{"formula": "Pca2_1 ZrO2 (100) slab in vacuum (6 cation layers)", "case": "polar axis c, 1×2 cell, bare, doped with 1 Ge for Zr per 51 Å² cell, dopants in the outermost cation layer", "xc": "r²SCAN on r²SCAN+rVV10 geometries", "remark": "the same calculation in r2SCAN+rVV10 missed its lab check; includes the doped film's leaving its phase with the dopants in the middle", "segregation energy from the film's middle (negative if favorable) [eV per Ge]": -0.244}